Simulation summary

When MgCu₃O₄ (P3m1) is calculated with LDA, the density of states within about 0.2 eV of the Fermi energy is 0.895 states/eV per atom.

When RuCuAl4 (I422) is calculated with PBEsol, the density of states within about 0.2 eV of the Fermi energy is 0.509 states/eV per atom.

We ran revTPSS on HfTi₃C₂N₂ (Pmm2) and found that its density of states within about 0.2 eV of the Fermi energy is 0.267 states/eV per atom.

When Pt₃Se₄Te₂ (P3m1) (ε_biax = +2% in the (0001) plane, all other strains zero) is calculated with r2SCAN+rVV10, the density of states within about 0.2 eV of the Fermi energy is 0.295 states/eV per atom.

When Ti₃VSi₂Ge₂ (Pmmm) (12 GPa) is calculated with revPBE, the density of states within about 0.2 eV of the Fermi energy is 0.620 states/eV per atom.

We ran PBEsol on NbW₂Si₆ (C222) (uniaxial strain ∥ [100]: +1%) and found that its density of states within about 0.2 eV of the Fermi energy is 0.244 states/eV per atom, its strain energy E_s is 1.575 meV per atom and its axial stress under uniaxial loading (tensile positive) is 3.678 GPa.

When Fe₃Cu₅ (P4mm) is calculated with PBEsol, the density of states within about 0.2 eV of the Fermi energy is 0.679 states/eV per atom, the spin polarization near the Fermi level is -43.01 % and the maximum spin magnetic moment on a single atom is 2.464 μ_B.

We ran rev-vdW-DF2 on AgF (silver monofluoride) (I4/mmm) and found that its density of states within about 0.2 eV of the Fermi energy is 0.308 states/eV per atom and its mean Fermi velocity ⟨v_F⟩ is 2.275 10⁵ m/s.